At the r2SCAN+rVV10 shifted to the HSE06 gap level, ZrF4·3H2O (P21/c) shows a refractive index at 589 nm nearly normal to the bc plane of 1.49, an index of refraction for b-polarized light (589 nm) of 1.52 and a n(589 nm) at 9° from c of 1.55.
At the r2SCAN shifted to the HSE06 gap level, LiSb3O4I2 (Amm2) shows a refractive index n along [100] at λ = 589 nm of 2.85, an index of refraction for b-polarized light (589 nm) of 2.87 and a n_c(589 nm) of 2.66.
According to r2SCAN+U shifted to the HSE06 gap, Li5Fe3Sn2O10 (P-1) has a principal refractive index at 589 nm (18° from a) of 1.54, a refractive index for 589 nm light polarised at an angle of 44° to the b-axis of 1.94 and a n(589 nm) at 34° from c of 2.07.
According to r2SCAN+rVV10 shifted to the HSE06 gap, NpBrCl4 (P-1) has a refractive index for 589 nm light polarised at an angle of 59° to the b-axis of 2.13, a n(589 nm) at 34° from c of 2.52 and a principal refractive index at 589 nm (28° from a) of 2.59.